Computed values

## SrMnRhGe2 (I-4m2)
SevenNet-l3i5 (machine-learned potential) results
average volume per atom: 19.7 Å³/atom

## Pb3Nb2O8 (R-3m)
TM results
formation energy from the elements: -2.00 eV/atom